Computed values

Formula & Space group & System & Functional & Remark & Result \\
\hline
MgO & - & nitrogen–nitrogen complex (N_{O}–N_{O}), charge -1, spin 1/2, about D2h symmetry, nucleus: Mg with 1 N at 2.09 Å and 5 O at 2.12 to 2.14 Å, 2.09 Å from the atom with the most spin, mean of 4 alike & PBEsol on HSE06 geometries & - & ²⁵Mg nuclear quadrupole coupling constant -7.04 MHz; atomic spin population (Voronoi partitioning) -0.001 electrons \\
clean monoclinic HfO2(001) & - & ordered monolayer of the carboxylic acid C12H22O2 (R-COOH → RCOO* + H*, R = undec-10-enyl, H* on a surface anion), 3.79 molecules per nm², 1 per cell & r2SCAN+rVV10 on rev-vdW-DF2 geometries & not checked against measurements; the surface may rebuild to a lower form; includes a rearrangement of the surface & monolayer formation energy per molecule from the uncoated substrate and the vapor (negative values favorable) -3.49 eV \\
W & Im-3m, cubic & ordered alloy with bismuth at a site fraction x = 1/16 on the tungsten sublattice, neutral W15Bi cell of symmetry Pm-3m, in tension along [100], other stresses relaxed & DFT (r2SCAN) & - & separation of the neighboring tungsten atoms pulled apart most under tensile loading to 0% strain 3.265 Å; separation of the neighboring tungsten atoms pulled apart most under tensile loading to 1% strain 3.302 Å; separation of the neighboring tungsten atoms pulled apart most under tensile loading to 2.5% strain 3.358 Å; separation of the neighboring tungsten atoms pulled apart most under tensile loading to 5% strain 3.454 Å; separation of the neighboring tungsten atoms pulled apart most under tensile loading to 7.5% strain 3.553 Å; separation of the neighboring tungsten atoms pulled apart most under tensile loading to 10% strain 3.653 Å \\
Mn-for-Al substitution at the NiAl(110)‖bilayer-graphene coincidence interface & - & one solute atom per 1.04 nm², matched at 9:20 surface cells, rotated by 30°, graphene strained by 0.8% and -1.2% & rev-vdW-DF2 & not checked against measurements; an idealized interface, with no sites tried inside the graphene & E_seg,min (from a substitutional site in bulk NiAl, negative if bound) 0.00 eV \\